Computed values

second transition state in the aqueous cleavage of the Ga-O bond of Ga(OH)2(H2O)-OSn(OH)3 (a cluster model of an oxide of In, Ga, Zn or Sn, such as IGZO or ITO) by HF, 3 further explicit waters, etchant at 1 mol/L, a path on which the metal first binds the new group; at this point: Ga-O breaks
functional: ωB97M-V/SMD//B3LYP-D4
Wiberg bond index (WBI) for the Ga-O bond to the departing group: 0.08

the intermediate in the aqueous cleavage of the Ga-O bond of Ga(OH)2(H2O)-OGa(OH)2(H2O) (a cluster model of Ga2O3) by H2SO4, 3 further explicit waters, etchant at 1 mol/L, its parts already together, a path on which the metal first binds the new group; at this point: with the bond whole and a new group other than water on the metal
functional: ωB97M-V/SMD//B3LYP-D4
Wiberg bond index (WBI) for the Ga-O bond to the departing group: 0.43